A neutral sulfur antisite on the selenium site (next to 3 Pb and 3 Sn) in Pb₂Sn₂SSe₃ in R-3m, no. 166 (32-atom host supercell) was studied in r²SCAN (remark: doubtful: the cells may differ in a second way, such as a distortion that only some of them made, so their differences needn't come from the stated change), where its mean outward shift of the defect site's first shell of neighbours equals -0.048 Å and its largest shift of a host atom equals 0.165 Å.